Simulation summary

interstitial O near the interface of SiO2 on Si3N4, 5.5 Å into the amorphous SiO2 from interface 1, bonded to 2 Si at charge 0, bonded to 2 Si at charge -2 / HISS (remark: one site in one model; the defect moves or rebonds away from this site; not converged with the cell's size; its depth differs with its charge; the same calculation in HSE06 missed its lab check) / (0/-2) charge transition level above the a-Si3N4 VBM: 2.18 eV
the reaction chd* → cyclo[CH2CHCHCHCHCH]* + H* on Ir(211), chd: 1,3-cyclohexadiene / optB88-vdW//rev-vdW-DF2 (remark: the same calculation in rev-vdW-DF2 missed its lab check) / E_TS − E_IS, with the adsorbed reactant as initial state: 0.62 eV / TS energy vs. gas-phase reactant: -2.69 eV